α-cristobalite SiO2(101) with 4.9 single silanols per nm², reaction O-H* + HfCp2Me2 → O-Hf(C5H5)2Me* + CH4 (first ligand exchange), 1.63 nm² cell / rev-vdW-DF2//r2SCAN+rVV10 (remark: r2SCAN+rVV10 missed its lab check on barriers) / Ea from the adsorbed state 0.35 eV / transition-state energy relative to the separated reactants -0.28 eV / reverse barrier from the adsorbed products 2.31 eV / effective energy barrier including the desorption step (largest climb from any state to any later state) 0.35 eV
Al in place of Hf paired with a vacancy of O at the 180° domain wall on (010) in polar orthorhombic (Pca21) Hf0.5Zr0.5O2, with the tetragonal pattern kept and the polar layers in register, cations ordered in planes that alternate along c, charge +1, defect at (0, 0, 0) and (0.25, -0.25, -0.25) of the non-polar parent's cell, 3-fold O site, one defect per 53 Å² of wall / r2SCAN on r2SCAN+rVV10 geometries (remark: not checked against measurements; uncorrected for its images' field, which can attract the wall) / absolute energy difference between the two domains 0.134 eV
ZrSiO4 (space group I41/amd), interstitial W / HSE06 (remark: a lower state may be missing; spin-orbit coupling matters here, and is left out; less sure for a partly filled d or f shell; the host's gap may be too narrow; this method missed its lab check) / (+3/+5) level relative to the valence band maximum 2.71 eV / (+3/+5) level's depth below the conduction band minimum 3.74 eV / (+2/+3) level relative to the valence band maximum 3.14 eV / (+2/+3) level's depth below the conduction band minimum 3.30 eV / (+1/+2) level relative to the valence band maximum 4.22 eV / (+1/+2) level's depth below the conduction band minimum 2.23 eV
indium gallium oxide (amorphous, 1 In per 2 Ga), O atom (bonded to 2 In and 1 Ga; 2.37 Å from the defect) at interstitial H (charge -1; as a hydroxyl; nearest metals In at 2.6 Å, In at 2.7 Å, Ga at 2.9 Å, Ga at 3.0 Å and Ga at 3.2 Å) / HSE06 on r2SCAN geometries (remark: such values missed their lab check; a learned potential made the glass; metals trap two of the electrons, and in HSE06 such forms are almost never as stable as charge +1; includes a lasting rearrangement of the glass) / ¹⁷O QCC (C_Q) 6.72 MHz